{"compound": "C54 TiSi2(001) / 4 atomic planes of bcc Ta(110) / C54 TiSi2(001) junction", "system": "listed from the bottom up, matched at 4:10:4 surface cells, strained by up to 1.2%, each crystal's close-packed rows turned from the last one's by 4° then 4°, with a the shortest axis and c the longest", "method": "r²SCAN", "remark": "an idealized interface", "interlayer spacing (between the lower TiSi2 and the Ta) [Å]": 2.23, "minimum Si–Ta separation between the underlying TiSi2 and the Ta film [Å]": 2.62, "minimum Ti–Ta separation between the underlying TiSi2 and the Ta film [Å]": 2.76}
{"compound": "CsCl-type RhAl(110) / CsCl-type IrAl(110) junction", "system": "listed from the bottom up, strained by up to 0.3%, close-packed rows parallel", "method": "r²SCAN", "remark": "an idealized interface", "interlayer spacing (between the lower RhAl and the upper IrAl) [Å]": 2.11, "shortest Al-Al distance (between the lower RhAl and the upper IrAl) [Å]": 2.99, "minimum Al–Ir separation between the underlying RhAl and the overlying IrAl [Å]": 2.59, "minimum Rh–Al separation between the underlying RhAl and the overlying IrAl [Å]": 2.57, "minimum Rh–Ir separation between the underlying RhAl and the overlying IrAl [Å]": 2.98}
{"compound": "the hcp Ru(0001) / Al-terminated Cmmm Al2Ti(001) junction", "system": "listed from the bottom up, matched at 15:4 surface cells, strained by up to 1.8%, each crystal's close-packed rows turned from the last one's by 13°", "method": "r²SCAN", "remark": "an idealized interface", "vertical spacing between the top Ru plane and the bottom Al2Ti plane [Å]": 2.16, "nearest-neighbor Ru-Al separation between the lower Ru and the upper Al2Ti [Å]": 2.39}
{"compound": "fcc Ir(111) / Al-terminated θ-CuAl2(110) junction", "system": "listed from the bottom up, matched at 3:1 surface cells, strained by up to 2%, close-packed rows parallel", "method": "r²SCAN", "remark": "an idealized interface", "vertical spacing between the top Ir plane and the bottom CuAl2 plane [Å]": 1.75, "nearest-neighbor Ir-Al separation between the lower Ir and the upper CuAl2 [Å]": 2.44, "nearest-neighbor Ir-Cu separation between the lower Ir and the upper CuAl2 [Å]": 2.68}
{"compound": "the fcc Rh(111) / 4 atomic planes of bcc Ta(110) / fcc Rh(111) junction", "system": "listed from the bottom up, matched at 11:9:11 surface cells, strained by up to 0.4%, each crystal's close-packed rows turned from the last one's by 5° then 5°, the two leads aligned", "method": "r²SCAN", "remark": "an idealized interface", "interface distance d_int between Ta and the bottom Rh [Å]": 2.21, "Rh–Ta distance of closest approach between the Ta interlayer and the Rh beneath it [Å]": 2.58}
{"compound": "MnP-type NiSi(010) / 4 atomic planes of hcp Ti(0001) / bcc W(110) junction", "system": "listed from the bottom up, matched at 3:12:13 surface cells, strained by up to 2.9%, each crystal's close-packed rows turned from the last one's by 13° then 0°", "method": "r²SCAN", "remark": "an idealized interface", "plane-to-plane distance from the topmost titanium layer to the first tungsten layer above it [Å]": 2.33, "minimum Ti–W distance between the Ti and the top W [Å]": 2.68}
{"compound": "bcc Mo(110) / Mo-terminated A15 Mo3Si(001) junction", "system": "listed from the bottom up, matched at 20:6 surface cells, strained by up to 2%, each crystal's close-packed rows turned from the last one's by 10°", "method": "r²SCAN", "remark": "an idealized interface", "vertical spacing between the top Mo plane and the bottom Mo3Si plane [Å]": 0.31, "nearest-neighbor Mo-Si separation between the lower Mo and the upper Mo3Si [Å]": 2.56, "shortest Mo-Mo distance (between the lower Mo and the upper Mo3Si) [Å]": 2.54}
{"compound": "(0001)/(111)-oriented Os(hcp)/Rh(fcc) interface", "system": "listed from the bottom up, strained by up to 0.9%, close-packed rows parallel", "method": "r²SCAN", "remark": "an idealized interface", "interface distance d_int between the bottom Os and top Rh slabs [Å]": 2.16, "minimum Os-Rh distance between the bottom Os layer and the top Rh layer [Å]": 2.67}
{"compound": "the Mo-terminated A15 Mo3Si(001) / 4 atomic planes of hcp Ru(0001) / Mo-terminated A15 Mo3Si(001) junction", "system": "listed from the bottom up, matched at 4:15:4 surface cells, strained by up to 1.4%, each crystal's close-packed rows turned from the last one's by 14° then 14°", "method": "r²SCAN", "remark": "an idealized interface", "interlayer spacing (between the Ru and the upper Mo3Si) [Å]": 1.72, "smallest nearest-neighbour Ru–Si separation between ruthenium and the upper Mo3Si crystal [Å]": 2.44, "smallest nearest-neighbour Ru–Mo separation between ruthenium and the upper Mo3Si crystal [Å]": 2.25}
{"compound": "W2N (fcc metal with ordered N in half of its octahedral holes)(001) / fcc Cu(111) junction", "system": "listed from the bottom up, matched at 3:10 surface cells, strained by up to 1.1%, each crystal's close-packed rows turned from the last one's by 14°", "method": "r²SCAN", "remark": "an idealized interface", "interlayer spacing (between the lower W2N and the upper Cu) [Å]": 2.35, "shortest N–Cu bond length across the W2N(bottom)/Cu(top) interface [Å]": 2.57, "shortest W–Cu bond length across the W2N(bottom)/Cu(top) interface [Å]": 2.58}
{"compound": "Ir(111) (A1)/IrAl(110) (CsCl prototype) heterojunction", "system": "listed from the bottom up, matched at 15:8 surface cells, strained by up to 1.9%, close-packed rows parallel", "method": "r²SCAN", "remark": "an idealized interface", "vertical spacing between the top Ir plane and the bottom IrAl plane [Å]": 2.25, "nearest-neighbor Ir-Al separation between the lower Ir and the upper IrAl [Å]": 2.54, "shortest Ir-Ir distance (between the lower Ir and the upper IrAl) [Å]": 2.68}
{"compound": "Rh(111) (A1)/PtSi(010) (MnP prototype) heterojunction", "system": "listed from the bottom up, matched at 16:3 surface cells, strained by up to 2.2%, each crystal's close-packed rows turned from the last one's by 8°", "method": "r²SCAN", "remark": "an idealized interface", "vertical spacing between the top Rh plane and the bottom PtSi plane [Å]": 2.10, "nearest-neighbor Rh-Si separation between the lower Rh and the upper PtSi [Å]": 2.28, "nearest-neighbor Rh-Pt separation between the lower Rh and the upper PtSi [Å]": 2.62}
{"compound": "the fcc Rh(111) / 2 atomic planes of hcp Ru(0001) / fcc Rh(111) junction", "system": "listed from the bottom up, strained by up to 0.4%, close-packed rows parallel, the two leads aligned", "method": "r²SCAN", "remark": "an idealized interface", "plane-to-plane distance from the topmost ruthenium layer to the first rhodium layer above it [Å]": 2.16, "minimum Ru–Rh distance between the Ru and the top Rh [Å]": 2.66}
{"compound": "the D022 Al3Nb(112) / 4 atomic planes of hcp Ru(0001) / D022 Al3Nb(112) junction", "system": "listed from the bottom up, matched at 3:13:3 surface cells, strained by up to 2.7%, each crystal's close-packed rows turned from the last one's by 19° then 19°, the two leads aligned", "method": "r²SCAN", "remark": "an idealized interface", "interlayer spacing (between the lower Al3Nb and the Ru) [Å]": 2.25, "minimum Al–Ru separation between the underlying Al3Nb and the Ru film [Å]": 2.46, "minimum Nb–Ru separation between the underlying Al3Nb and the Ru film [Å]": 2.46}
{"compound": "Cu/TaN/Cu sandwich with fcc (111) metal and a 4-plane B1 TaN(001) interlayer", "system": "listed from the bottom up, matched at 5:3:5 surface cells, strained by up to 2.8%, each crystal's close-packed rows turned from the last one's by 14° then 14°, the two leads aligned", "method": "r²SCAN", "remark": "an idealized interface", "d_int (lower Cu to TaN) [Å]": 2.55, "shortest Cu–N interatomic distance at the lower Cu/TaN interface [Å]": 3.00, "shortest Cu–Ta interatomic distance at the lower Cu/TaN interface [Å]": 2.58}
{"compound": "the bcc Mo(110) / Lu-terminated CrB-type LuSi(010) junction", "system": "listed from the bottom up, matched at 9:4 surface cells, strained by up to 1.5%, each crystal's close-packed rows turned from the last one's by 19°", "method": "r²SCAN", "remark": "an idealized interface", "vertical spacing between the top Mo plane and the bottom LuSi plane [Å]": 2.45, "nearest-neighbor Mo-Si separation between the lower Mo and the upper LuSi [Å]": 2.56, "nearest-neighbor Mo-Lu separation between the lower Mo and the upper LuSi [Å]": 2.66}